DFT results

* CaMgBiI [R-3m]: HSE06 calculated lowest direct bandgap 2.13 eV, bandgap calculated with spin–orbit coupling (SOC) 1.27 eV